crystal	symmetry	case	functional	remark	result	observed
sodium mercury phosphide (Na4HgP2)	R-3m	uniaxially strained by -0.75% along [0001]	DFT-PBEsol	doubtful	orientationally averaged electronic relative permittivity εr,∞ 6.091; static refractive index n(0) averaged over directions 2.468	-
O3-sodium cobalt oxide	R-3m	uniaxially strained by +0.5% along [1-100]	DFT-PBEsol	doubtful	orientationally averaged electronic relative permittivity εr,∞ 8.211; static refractive index n(0) averaged over directions 2.865	-
Mg2Sb2O7	C2/m	-	AK13	-	orientationally averaged electronic relative permittivity εr,∞ 3.027; static refractive index n(0) averaged over directions 1.740	-
Ti4IrRh3As4	P-43m	-	DFT-PBEsol	doubtful	orientationally averaged electronic relative permittivity εr,∞ 18.58; static refractive index n(0) averaged over directions 4.311	-
C8H7SbO2	P21	-	DFT (r2SCAN)	-	orientationally averaged electronic relative permittivity εr,∞ 3.239; static refractive index n(0) averaged over directions 1.800	-
potassium hexafluoroantimonate (KSbF6)	Fm-3m	uniaxially strained by +1% along [001]	DFT-PBEsol	-	orientationally averaged electronic relative permittivity εr,∞ 1.658; static refractive index n(0) averaged over directions 1.288; birefringence (ne − no) -0.002	-
C6Cl4BrNO	P21	-	r2SCAN+D3(BJ)-ATM	doubtful	orientationally averaged electronic relative permittivity εr,∞ 3.221; static refractive index n(0) averaged over directions 1.795	-
ordered ZnSe0.5Te0.5	P-4m2	-	DFT-PBEsol	doubtful	orientationally averaged electronic relative permittivity εr,∞ 8.500; static refractive index n(0) averaged over directions 2.916	-
K-Sr-Bi compound KSrBi	P4/nmm	-	DFT-PBEsol	doubtful	orientationally averaged electronic relative permittivity εr,∞ 7.232; static refractive index n(0) averaged over directions 2.689	-
sodium indium hydride (Na2InH5)	P4/mmm	-	DFT-PBEsol	doubtful	orientationally averaged electronic relative permittivity εr,∞ 3.889; static refractive index n(0) averaged over directions 1.972	-
Li3GaN2	Ia-3	-2% biaxial strain in the (110) plane	r2SCAN+D3(BJ)	-	orientationally averaged electronic relative permittivity εr,∞ 4.686; static refractive index n(0) averaged over directions 2.165	-
potassium hexaiodoplatinate (K2PtI6)	P4/mnc	-	DFT-PBEsol	doubtful	orientationally averaged electronic relative permittivity εr,∞ 7.434; static refractive index n(0) averaged over directions 2.727	-
B1 potassium fluoride	-	-	DFT-PBEsol	-	orientationally averaged electronic relative permittivity εr,∞ 2.021; static refractive index n(0) averaged over directions 1.421; birefringence (ne − no) 0.000	electronic permittivity 1.85 (square of refractive index), refractive index 1.35 (cubic, at 589 nm)
Zn2SeO	P-4m2	-	PBEsol+U+D4	doubtful	orientationally averaged electronic relative permittivity εr,∞ 7.062; static refractive index n(0) averaged over directions 2.657	-
zinc-blende magnesium sulfide	-	-	DFT-PBEsol	-	orientationally averaged electronic relative permittivity εr,∞ 4.119; static refractive index n(0) averaged over directions 2.029; birefringence (ne − no) 0.000	MgS (Fm-3m): refractive index 2.271 (at 589 nm, 298 K); MgS (rock salt, Fm-3m): electronic permittivity 5.1
Mg4S2SeTe	P3m1	-1% (0001) biaxial strain	DFT-PBEsol	doubtful	orientationally averaged electronic relative permittivity εr,∞ 4.781; static refractive index n(0) averaged over directions 2.187	-
indium aluminum oxide (InAlO3)	R3c	-	DFT (LDA)	-	orientationally averaged electronic relative permittivity εr,∞ 4.175; static refractive index n(0) averaged over directions 2.043; birefringence (ne − no) -0.065	-
magnesium pyrovanadate (Mg2V2O7)	C2/m	-	DFT-PBEsol	-	orientationally averaged electronic relative permittivity εr,∞ 4.441; static refractive index n(0) averaged over directions 2.107	-
rubidium gold selenide (RbAuSe)	Cmcm	-1% (001) biaxial strain	DFT-PBEsol	-	orientationally averaged electronic relative permittivity εr,∞ 4.919; static refractive index n(0) averaged over directions 2.218; min. optical phonon freq. at Γ (imag. as negative) 11.06 cm^-1	-
Hg2NCl	P63/mmc	-	DFT-PBEsol	-	orientationally averaged electronic relative permittivity εr,∞ 4.624; static refractive index n(0) averaged over directions 2.150	-
Sr3AsClBr2	P4/mmm	-	DFT-PBEsol	-	orientationally averaged electronic relative permittivity εr,∞ 4.886; static refractive index n(0) averaged over directions 2.210	-
Au2ZnSiS4	I-4	-	DFT-PBEsol	doubtful	orientationally averaged electronic relative permittivity εr,∞ 9.655; static refractive index n(0) averaged over directions 3.107	-
tin nitride (Sn3N4)	Pnma	-	DFT (r2SCAN)	doubtful	orientationally averaged electronic relative permittivity εr,∞ 8.583; static refractive index n(0) averaged over directions 2.930	-
GaAlPAs	Pmm2	at 6 GPa	DFT-PBEsol	doubtful	orientationally averaged electronic relative permittivity εr,∞ 9.988; static refractive index n(0) averaged over directions 3.160	-
cesium hydride (CsH)	Pm-3m	-	DFT-PBEsol	-	orientationally averaged electronic relative permittivity εr,∞ 3.942; static refractive index n(0) averaged over directions 1.985; birefringence (ne − no) 0.000	CsH (Fm-3m): refractive index 1.28 (at 589 nm)
Hf2GeSiO8	P-4m2	+1.5% (001) biaxial strain	DFT-PBEsol	-	orientationally averaged electronic relative permittivity εr,∞ 4.065; static refractive index n(0) averaged over directions 2.016; birefringence (ne − no) 0.019	-
AuBSe2	I-42d	-	EV93	doubtful	orientationally averaged electronic relative permittivity εr,∞ 11.65; static refractive index n(0) averaged over directions 3.413	-
rubidium telluride (RbTe)	Pbam	uniaxially strained by +2.4% along [100]	DFT-PBEsol	doubtful	orientationally averaged electronic relative permittivity εr,∞ 6.575; static refractive index n(0) averaged over directions 2.564	-
lithium tungsten oxide (Li6WO6)	R-3	at the lattice parameters of Li6UO6	DFT (LDA)	-	orientationally averaged electronic relative permittivity εr,∞ 3.219; static refractive index n(0) averaged over directions 1.794; birefringence (ne − no) -0.057	-
Co4P4Se3S	R3	-	HLE16	doubtful	orientationally averaged electronic relative permittivity εr,∞ 27.48; static refractive index n(0) averaged over directions 5.243	-
copper molybdenum oxide (Cu2Mo2O7)	P-1	-	DFT-PBEsol	doubtful	orientationally averaged electronic relative permittivity εr,∞ 11.97; static refractive index n(0) averaged over directions 3.461	-
lithium lutetium palladium germanide (LiLuPdGe)	F-43m	-	DFT-PBEsol	doubtful	orientationally averaged electronic relative permittivity εr,∞ 22.31; static refractive index n(0) averaged over directions 4.723	-